First-principles data

r2SCAN with spin–orbit coupling gives Pb<sub>3</sub>Se<sub>2</sub>Br<sub>2</sub> in C2/m a spin splitting ΔE<sub>VB</sub> of 0.00 meV, a valence-band spin-splitting coefficient α of 0.00 eV Å, a spin splitting of the conduction band of 0.00 meV and a conduction-band spin-splitting constant α of 0.00 eV Å. r2SCAN shifted to the HSE06 gap gives KMgNiIO6 in P312 an E<sub>onset</sub> (direct absorption, α = 1/μm) of 4.59 eV, a calculated offset of the absorption onset above the band gap of 0.61 eV, an E<sub>onset</sub> (direct absorption, α = 10/μm) of 4.90 eV, a direct optical absorption coefficient α at λ = 589 nm of 0.00 per μm and a maximum theoretical PV efficiency for a 0.5-micrometer-thick absorber (direct absorption only) of 0.0 %. r2SCAN+rVV10 predicts that Rb<sub>2</sub>AgNbS<sub>4</sub> in Fddd has an EFG tensor eigenvalue V<sub>zz</sub> for Nb of -1.74 ×10²¹ V/m², an EFG asymmetry parameter η at the Nb site of 0.40, a Nb quadrupolar coupling constant C<sub>Q</sub> (absolute value) of 13.5 MHz, a highest pure quadrupole resonance frequency of niobium of 2.21 MHz, an EFG tensor eigenvalue V<sub>zz</sub> for S of 4.76 ×10²¹ V/m² and an EFG asymmetry parameter η at the S site of 0.36. r²SCAN gives TaP4 in C2/c a real permittivity ε′ at 633 nm of 9.0 and an imaginary permittivity ε″ at 633 nm of 13.